Calculated properties

TiN(001) on YTaO4(010) (M′-fergusonite structure); r²SCAN+rVV10 with HSE06 band edges; electron Schottky barrier 0.61 eV
RbErS2(10-14) covered by Cu3Sn(100); r²SCAN+rVV10; shortest film–substrate distance 2.35 angstrom; dipole-induced potential shift at the interface 1.63 eV
Ta2C/GaN(000-1) interface; r2SCAN; energy per unit interface area -0.15 J m-2
Pnma SrHfO3(010) on Fm-3m PbS(100); r²SCAN+rVV10 with HSE06 band edges; valence band offset of the film with respect to the substrate -2.70 eV